Nb<sub>8</sub>Tl (I4/mmm, No. 139)
functional: DFT (r2SCAN)
bulk modulus B<sub>0</sub>: 164 GPa

Al<sub>3</sub>Fe<sub>4</sub>Mn (P4/mmm, No. 123)
functional: hybrid DFT (HSE06)
remark: doubtful: it relaxed to a cell whose proportions differ from the given one's by over 8%
ΔH<sub>f</sub>: -0.1 eV/atom

CrGaRh (P3m1, No. 156)
functional: DFT (PBEsol)
remark: doubtful
transverse elastic wave velocity in the polycrystal: 2.688 km/s
Debye temperature from elastic constants: 380.5 K

As<sub>3</sub>Be<sub>4</sub>Na (P4/mmm, No. 123)
functional: DFT (LDA)
remark: doubtful: the cell is unstable against strain in DFT
c<sub>11</sub>: 159.9 GPa
c<sub>12</sub>: 4.40 GPa
c<sub>13</sub>: 20.03 GPa
c<sub>33</sub>: 84.20 GPa
c<sub>44</sub>: -8.55 GPa

Hg<sub>2</sub>Se<sub>5</sub>Sn<sub>2</sub>Zn (I-4m2, No. 119)
functional: DFT (r2SCAN)
ΔH<sub>f</sub>: -0.3 eV/atom

AgAl<sub>4</sub>CuNiPt (Pmmm, No. 47)
functional: vdW-DF-C09
remark: doubtful: it includes the strain energy of another functional's geometry
ΔH<sub>f</sub>: -0.5 eV/atom

I<sub>6</sub>KTa (C2/m, No. 12)
functional: PET-OMat-S+D3(BJ) (machine-learned potential)
volume: 41 Å³ per atom

GeLi<sub>3</sub> (Fm-3m, No. 225)
functional: DFT (r2SCAN)
ΔH<sub>f</sub>: -0.4 eV/atom